## interstitial metal atom, Sc, in a-SiN:H with hydrogen concentration of 20 at.%, total cell charge 0, mean over cells of the lowest-energy site
r²SCAN results
remark: this method missed its lab check; the glass is a bond-switching model; the guest binds to a flaw of the glass in some cells
distance from Sc to its nearest atom: 2.13 Å